Formula; Theory; Remark; d_TS(Cu-C), breaking bond [Å]; Forming C-H bond distance at the TS [Å]; Modulus of the imaginary harmonic frequency of the transition structure on a rigid slab [1/cm]; net charge on the adsorbate at the saddle point (Bader partitioning) [e]; ZPE difference between transition state and initial state [eV]
the reaction Cu(Cp)* + H* → Cu* + CpH* on Al-terminated θ-CuAl2(001); rev-vdW-DF2; "the saddle is only one stage's, and another may be higher; DFT didn't follow the whole path"; 2.10; 1.42; 1014; -1.54; -0.07